tetragonal Co1 Ru1 Sc4 (I422, tetragonal), Sc_Co^{×} defect, periodic cell with 24 atoms; BEEF-vdW; electronic density of states near the Fermi level (within about 0.4 eV) 1.139 states/eV per atom
trigonal Al2 O6 Pb1 Zr1 (P-3m1, trigonal), (10-10) slab, 6.0 Å slab; DFT-HSE06; surface energy 0.22 J/m²
rhombohedral Ba1 La2 Pt1 (R-3m, rhombohedral); PET-MAD-S 1.6 (machine-learned potential); formation energy per atom -0.63 eV per atom
Na4UO5 (I4/m), (001) surface, 6.9 Å film; DFT-HSE06; IP 4.84 eV
Y4NbN5 (I4), (110) surface, 10.6 Å film; HSE12s+SOC; electronic density of states near the Fermi level (within about 0.2 eV) 0.315 states/eV per atom
hexagonal lithium arsenide (P6_3/mmc, hexagonal), Li_i^{×} defect, 24-atom cell, As-rich growth conditions; DFT-HSE06 (remark: doubtful: it includes the strain energy of another functional's geometry); E_f 1.96 eV
trigonal Ag1 Cs1 F6 Zr1 (P312, trigonal), H_i^{×} defect, periodic cell with 27 atoms; DFT-HSE06; calculated largest energy gap near the Fermi level 3.472 eV; calculated highest occupied to lowest unoccupied eigenvalue gap 1.833 eV; cell spin magnetic moment 1 μ_B; maximum local spin moment 0.211 μ_B
rhombohedral Li2 Na2 P2 Sr1 (R-3m, rhombohedral), (11-20) slab, 8.8 Å slab; HSE12s; calculated VBM–CBM gap 1.45 eV
SrMg3SnN4 (Cm); DFT-r2SCAN; lattice constant a 12.07 Å; cell length b 3.453 Å; cell parameter along the c axis 8.524 Å
A15 Nb3Pt; LDA+SOC; electronic density of states near the Fermi level (within about 0.4 eV) 1.113 states/eV per atom
L12 TaCo3, Re_Co defect, site fraction 1/24; DFT-PBEsol; electronic density of states near the Fermi level (within about 0.4 eV) 1.048 states/eV per atom
trigonal Br4 Sb4 Se3 Te1 (P3m1, trigonal); DFT (LDA); bulk modulus B 30 GPa
BaAu2AgGa (I-4m2); DFT-HSE06; calculated VBM–CBM gap 0.00 eV
orthorhombic Ge2 Hf1 Ni1 (Pmn2_1, orthorhombic), (1 0 0) slab, 3.9 Å slab; DFT-r2SCAN; work function 4.96 eV
monoclinic C2 N2 Ti3 V1 (Cm, monoclinic); AM05; electronic density of states near the Fermi level (within about 0.4 eV) 0.416 states/eV per atom
tetragonal Mo1 Pt5 V4 (P4/mmm, tetragonal), (1 1 0) slab, 7.6 Å slab; DFT-PBEsol; electronic density of states near the Fermi level (within about 0.2 eV) 1.178 states/eV per atom
orthorhombic palladium diselenide (Pbca, orthorhombic), Ir_Pd defect, site fraction 1/8; DFT-r2SCAN; substitution energy -0.06 eV
triclinic C2 Hf2 N5 Ti5 (P-1, triclinic); DFT-r2SCAN; lattice constant a 3.094 Å; cell length b 6.885 Å; cell parameter along the c axis 7.535 Å
Ag1 Cl6 Rb2 Rh1, film, in (10-10) orientation,, slab thickness of about 12 Å, indexed in the ordered cell, Rb atoms nearest the surface replaced with Na; DFT-HSE06; IP 6.68 eV
tetragonal Se1 V2 (P4/nmm, tetragonal), isolated sheet, 1-layer slab; r2SCAN+D3(BJ); cleavage energy 0.75 J/m²
Mg25Sn2Te27 (Cm), close pair; DFT-HSE06; calculated largest energy gap near the Fermi level 1.779 eV; calculated highest occupied to lowest unoccupied eigenvalue gap 1.779 eV; energy of the pair relative to the two isolated defects -0.035 eV
MgZnPbSnTe4 (P2/m); DFT-r2SCAN; formation energy per atom -0.46 eV per atom
monoclinic Cl6 Mg1 Mn2 (C2/m, monoclinic); rVV10 (remark: not the ground state); maximum local spin moment 4.489 μ_B
trigonal C1 Si5 (P-3m1, trigonal), v_C^{×} defect, 36-atom cell, Si-rich growth conditions; SevenNet-l3i5 (machine-learned potential); E_f 0.81 eV
trigonal Cs2 F6 Mo1 (P-3m1, trigonal), Ba_Cs defect, site fraction 1/6; DFT-r2SCAN; cell spin magnetic moment 7 μ_B
tetragonal Mg1 N2 Zr1 (I4_1/amd, tetragonal), (1 1 0) slab, 11.0 Å slab; r2SCAN+rVV10; electron affinity 2.81 eV
Ag8 Sc1 Zn2, film, in (110) orientation,, slab thickness of about 8 Å, indexed in the ordered cell, Ag atoms nearest the surface replaced with Au; DFT-r2SCAN; work function 4.51 eV
triclinic ordered Cs2AuCuTe0.5SeS0.5 (P1, triclinic); DFT-HSE06; formation energy per atom -0.85 eV per atom
orthorhombic Cu1 La1 O3 (Ama2, orthorhombic), Zr_La defect, site fraction 1/8; WC; cell spin magnetic moment 0.997 μ_B; maximum local spin moment 0.168 μ_B
tetragonal ordered KNaS0.5Se0.5 (P4mm, tetragonal), I_S defect, site fraction 1/4; DFT-HSE06; calculated largest energy gap near the Fermi level 2.742 eV; calculated highest occupied to lowest unoccupied eigenvalue gap 0.000 eV
orthorhombic sodium hydrogen fluoride (Pnnm, orthorhombic), v_H^{×} defect, periodic cell with 32 atoms; DFT-r2SCAN; calculated largest energy gap near the Fermi level 5.402 eV; calculated highest occupied to lowest unoccupied eigenvalue gap 2.529 eV
LaPt4CuGa2 (R-3m); DFT-PBEsol; volume 17.1 Å³ per atom